Computed values

r2SCAN + SOC + Boltzmann transport with a constant relaxation time gives Hg [Im-3m] (r2SCAN structure) (remark: the same calculation in r2SCAN missed its lab check on Hall coefficients for a constant mean free path; the lattice has imaginary phonons at 295 K in one or more functionals) an ordinary Hall effect (OHE) coefficient at 295 K (weak field, negative for electrons) of -5.94 ×10⁻¹⁰ m³/C.
PBEsol + Boltzmann transport with a constant relaxation time predicts that Li$_{7}$Ge$_{2}$ [Cmmm] (geometry optimized at the r²SCAN level, axis convention c < a < b) (remark: the same calculation in r2SCAN missed its lab check on Hall coefficients for a constant mean free path; so anisotropic that a polycrystal's value can lie far from the mean) has an ordinary R$_{H}$ at 295 K (H ∥ a, low-field limit, negative if electron-like) of -6.21 ×10⁻¹⁰ m³/C, a low-field ordinary Hall constant at 295 K for a field applied along the b direction (positive if hole-like) of -2.07 ×10⁻¹⁰ m³/C, a R$_{H}$ (ordinary, B → 0, B ∥ c, T = 295 K, negative if electron-like) of -1.42 ×10⁻¹⁰ m³/C and an ordinary Hall coefficient R$_{0}$ in the weak-field limit at 295 K, averaged over directions (negative for electron-like carriers) of -3.23 ×10⁻¹⁰ m³/C.
PBEsol + Boltzmann transport with a constant mean free path predicts that LaGa2 [P6/mmm] (r2SCAN structure) (remark: the same calculation in r2SCAN missed its lab check; the lattice has imaginary phonons at 295 K in one or more functionals; a component's sign depends on the scattering that is assumed) has an ordinary R$_{H}$ at 295 K (H ∥ a, low-field limit, negative if electron-like) of 0.485 ×10⁻¹⁰ m³/C, a R$_{H}$ (ordinary, B → 0, B ∥ c, T = 295 K, negative if electron-like) of 0.249 ×10⁻¹⁰ m³/C and an ordinary Hall coefficient R$_{0}$ in the weak-field limit at 295 K, averaged over directions (negative for electron-like carriers) of 0.406 ×10⁻¹⁰ m³/C.
PBEsol + Boltzmann transport with a constant relaxation time gives B2 ScAg [Pm$\bar{3}$m] (cell and coordinates from the r²SCAN meta-GGA) (remark: the same calculation in r2SCAN missed its lab check on Hall coefficients for a constant mean free path) an ordinary Hall effect (OHE) coefficient at 295 K (weak field, negative for electrons) of 0.479 ×10⁻¹⁰ m³/C.
LAK + Boltzmann transport with a constant mean free path gives pyrite-type copper ditelluride (cell and coordinates from the r²SCAN meta-GGA) (remark: the same calculation in r2SCAN missed its lab check) an ordinary Hall effect (OHE) coefficient at 295 K (weak field, negative for electrons) of 1.29 ×10⁻¹⁰ m³/C.
r2SCAN + SOC + Boltzmann transport with a constant mean free path gives Sc$_{3}$RuC$_{4}$ [Immm] (r2SCAN-relaxed structure, a < b < c) (remark: the same calculation in r2SCAN missed its lab check; the lattice has imaginary phonons at 295 K in one or more functionals; the mean Hall coefficient's sign depends on the scattering that is assumed; so anisotropic that a polycrystal's value can lie far from the mean) an ordinary R$_{H}$ at 295 K (H ∥ a, low-field limit, negative if electron-like) of -0.356 ×10⁻¹⁰ m³/C, a low-field ordinary Hall constant at 295 K for a field applied along the b direction (positive if hole-like) of 5.63 ×10⁻¹⁰ m³/C, a R$_{H}$ (ordinary, B → 0, B ∥ c, T = 295 K, negative if electron-like) of 1.79 ×10⁻¹⁰ m³/C and an ordinary Hall coefficient R$_{0}$ in the weak-field limit at 295 K, averaged over directions (negative for electron-like carriers) of 2.36 ×10⁻¹⁰ m³/C.
HSE06 + Boltzmann transport with a constant relaxation time predicts that La$_{3}$Cu$_{4}$P$_{4}$O$_{2}$ [I4/mmm] (cell and coordinates from the r²SCAN meta-GGA) (remark: the same calculation in r2SCAN missed its lab check on Hall coefficients for a constant mean free path; a component's sign depends on the scattering that is assumed; may not be converged; so anisotropic that a polycrystal's value can lie far from the mean) has an ordinary R$_{H}$ at 295 K (H ∥ a, low-field limit, negative if electron-like) of 5.81 ×10⁻¹⁰ m³/C, a R$_{H}$ (ordinary, B → 0, B ∥ c, T = 295 K, negative if electron-like) of -1.43 ×10⁻¹⁰ m³/C and an ordinary Hall coefficient R$_{0}$ in the weak-field limit at 295 K, averaged over directions (negative for electron-like carriers) of 3.40 ×10⁻¹⁰ m³/C.
r2SCAN + SOC + Boltzmann transport with a constant relaxation time gives KGa [Pnma] (structure optimized with r2SCAN, axes chosen so that a > c > b) (remark: the same calculation in r2SCAN missed its lab check on Hall coefficients for a constant mean free path; the mean Hall coefficient's sign depends on the scattering that is assumed; may not be converged; so anisotropic that a polycrystal's value can lie far from the mean; numerically unsure, as it hardly conducts in one direction) an ordinary R$_{H}$ at 295 K (H ∥ a, low-field limit, negative if electron-like) of 36.0 ×10⁻¹⁰ m³/C, a low-field ordinary Hall constant at 295 K for a field applied along the b direction (positive if hole-like) of -29.0 ×10⁻¹⁰ m³/C, a R$_{H}$ (ordinary, B → 0, B ∥ c, T = 295 K, negative if electron-like) of 27.9 ×10⁻¹⁰ m³/C and an ordinary Hall coefficient R$_{0}$ in the weak-field limit at 295 K, averaged over directions (negative for electron-like carriers) of 11.6 ×10⁻¹⁰ m³/C.
r2SCAN + Boltzmann transport with a constant mean free path predicts that Cs$_{5}$Hg$_{19}$ [I4/m] (cell and coordinates from the r²SCAN meta-GGA) (remark: this method missed its lab check) has an ordinary R$_{H}$ at 295 K (H ∥ a, low-field limit, negative if electron-like) of -31.7 ×10⁻¹⁰ m³/C, a R$_{H}$ (ordinary, B → 0, B ∥ c, T = 295 K, negative if electron-like) of -16.9 ×10⁻¹⁰ m³/C and an ordinary Hall coefficient R$_{0}$ in the weak-field limit at 295 K, averaged over directions (negative for electron-like carriers) of -26.8 ×10⁻¹⁰ m³/C.
PBEsol + Boltzmann transport with a constant mean free path predicts that Pd5ZnP [P4/mmm] (r2SCAN structure) (remark: the same calculation in r2SCAN missed its lab check) has an ordinary R$_{H}$ at 295 K (H ∥ a, low-field limit, negative if electron-like) of 3.65 ×10⁻¹⁰ m³/C, a R$_{H}$ (ordinary, B → 0, B ∥ c, T = 295 K, negative if electron-like) of 1.94 ×10⁻¹⁰ m³/C and an ordinary Hall coefficient R$_{0}$ in the weak-field limit at 295 K, averaged over directions (negative for electron-like carriers) of 3.08 ×10⁻¹⁰ m³/C.
r2SCAN + SOC + Boltzmann transport with a constant mean free path gives ScPdSn [P$\bar{6}$2c] (cell and coordinates from the r²SCAN meta-GGA) (remark: the same calculation in r2SCAN missed its lab check; a component's sign depends on the scattering that is assumed; so anisotropic that a polycrystal's value can lie far from the mean) an ordinary R$_{H}$ at 295 K (H ∥ a, low-field limit, negative if electron-like) of 2.46 ×10⁻¹⁰ m³/C, a R$_{H}$ (ordinary, B → 0, B ∥ c, T = 295 K, negative if electron-like) of 1.97 ×10⁻¹⁰ m³/C and an ordinary Hall coefficient R$_{0}$ in the weak-field limit at 295 K, averaged over directions (negative for electron-like carriers) of 2.29 ×10⁻¹⁰ m³/C.
HSE06 + Boltzmann transport with a constant mean free path gives Ti$_{3}$Pd$_{5}$ [P4/mmm] (cell and coordinates from the r²SCAN meta-GGA) (remark: the same calculation in r2SCAN missed its lab check; the lattice has imaginary phonons at 295 K in one or more functionals; the mean Hall coefficient's sign depends on the scattering that is assumed; so anisotropic that a polycrystal's value can lie far from the mean) an ordinary R$_{H}$ at 295 K (H ∥ a, low-field limit, negative if electron-like) of -0.595 ×10⁻¹⁰ m³/C, a R$_{H}$ (ordinary, B → 0, B ∥ c, T = 295 K, negative if electron-like) of 0.975 ×10⁻¹⁰ m³/C and an ordinary Hall coefficient R$_{0}$ in the weak-field limit at 295 K, averaged over directions (negative for electron-like carriers) of -0.072 ×10⁻¹⁰ m³/C.